Task: estimate the DFT-r2SCAN result for hexagonal NaZnCO3F in P-6m2, No. 187 (under an applied pressure of 2 GPa).
Answer: a-axis lattice constant 4.838 angstrom, lattice parameter c 3.778 angstrom, crystal density 3.629 g/cm³, average distance from each atom to its closest neighbor 1.618 angstrom, distance from oxygen to the closest atom in its first coordination shell 1.283 angstrom and maximum first-shell bond length around oxygen 1.283 angstrom

Q: What does r2SCAN+D3(BJ) give for monoclinic WHf2MoS5Se3 in Pm, No. 6?
A: The a-axis lattice constant is 5.933 angstrom, the lattice constant b is 3.363 angstrom, the lattice parameter c is 12.58 angstrom, the crystal density is 6.841 g/cm³, the average distance from each atom to its closest neighbor is 2.482 angstrom and the β angle of the conventional unit cell is 90.97 °.

Task: estimate the DFT-PBEsol result for rhombohedral Si6C in R3m, No. 160 (-1.5% uniaxial deformation along [11-20]).
Answer: a-axis lattice constant 3.622 angstrom, lattice parameter c 63.52 angstrom, crystal density 2.518 g/cm³, average distance from each atom to its closest neighbor 2.149 angstrom, distance from silicon to the closest atom in its first coordination shell 1.910 angstrom and maximum first-shell bond length around silicon 2.341 angstrom

Q: What does DFT-PBE give for tetragonal ordered NaCl0.2Br0.8 in I4/mmm, No. 139?
A: The a-axis lattice constant is 4.227 angstrom, the lattice parameter c is 29.84 angstrom, the crystal density is 2.928 g/cm³ and the average distance from each atom to its closest neighbor is 2.935 angstrom.

Q: What does PBE+D3(BJ) give for TaWSe4 in P-6m2 (+0.5% biaxial strain in the (0001) plane)?
A: The a-axis lattice constant is 3.380 angstrom, the lattice parameter c is 12.51 angstrom, the crystal density is 9.134 g/cm³, the average distance from each atom to its closest neighbor is 2.569 angstrom, the distance from tantalum to the closest atom in its first coordination shell is 2.585 angstrom and the maximum first-shell bond length around tantalum is 2.585 angstrom.
In the lab, unstrained W0.50Ta0.50Se2 (alloy, CdCl2 type, R-3m) shows a density of 8.999 g/cm³ (powder, X-ray density).

Q: What does DFT-PBEsol give for rhombohedral indium aluminum gallium oxide (In2AlGaO6) in R3, No. 146 (under an applied pressure of 12 GPa)?
A: The a-axis lattice constant is 5.136 angstrom, the lattice parameter c is 13.15 angstrom, the crystal density is 7.005 g/cm³, the average distance from each atom to its closest neighbor is 1.925 angstrom, the distance from aluminum to the closest atom in its first coordination shell is 1.859 angstrom and the maximum first-shell bond length around aluminum is 1.937 angstrom.

Q: What does DFT-PBEsol give for MnS2 in Pa-3 (no spin)?
A: The a-axis lattice constant is 5.419 angstrom, the crystal density is 4.968 g/cm³ and the average distance from each atom to its closest neighbor is 2.252 angstrom.
In the lab, MnS2 (hauerite (pyrite type), Pa-3) shows a density of 3.463 g/cm³ (natural mineral, specific gravity).

Q: What does DFT-r2SCAN give for WMoPt3Al7 in P312?
A: The a-axis lattice constant is 4.942 angstrom, the lattice parameter c is 8.491 angstrom, the crystal density is 9.745 g/cm³, the average distance from each atom to its closest neighbor is 2.672 angstrom, the distance from aluminum to the closest atom in its first coordination shell is 2.657 angstrom and the maximum first-shell bond length around aluminum is 2.916 angstrom.

Task: estimate the DFT-PBEsol result for orthorhombic zirconium hafnium niobium nitride (ZrHf2NbN4) in Cmmm, No. 65 (+1.2% uniaxial deformation along [010]).
Answer: a-axis lattice constant 6.320 angstrom, lattice constant b 9.074 angstrom, lattice parameter c 3.162 angstrom, crystal density 10.94 g/cm³, average distance from each atom to its closest neighbor 2.233 angstrom and distance from hafnium to the closest atom in its first coordination shell 2.235 angstrom

Q: What does DFT-PBE give for AuCuV2Se4 in P-6m2 (at 15 GPa)?
A: The a-axis lattice constant is 3.116 angstrom, the lattice parameter c is 15.73 angstrom, the crystal density is 8.516 g/cm³, the average distance from each atom to its closest neighbor is 2.343 angstrom, the distance from vanadium to the closest atom in its first coordination shell is 2.394 angstrom and the maximum first-shell bond length around vanadium is 2.407 angstrom.

Task: estimate the DFT (LDA) result for GaP in R-3m (at 12 GPa).
Answer: a-axis lattice constant 3.654 angstrom, lattice parameter c 18.28 angstrom, crystal density 4.748 g/cm³ and average distance from each atom to its closest neighbor 2.199 angstrom
In the lab, GaP (cubic -43m, F-43m) at ambient pressure shows a density of 4130 kg/m³, or 4.13 g/cm³.

Task: estimate the DFT-PBE result for orthorhombic ZrTiGe2Si2 in F222, No. 22 ((001) plane strained biaxially by -0.75%).
Answer: a-axis lattice constant 5.032 angstrom, lattice constant b 8.621 angstrom, lattice parameter c 8.959 angstrom, crystal density 5.820 g/cm³, average distance from each atom to its closest neighbor 2.656 angstrom and distance from silicon to the closest atom in its first coordination shell 2.645 angstrom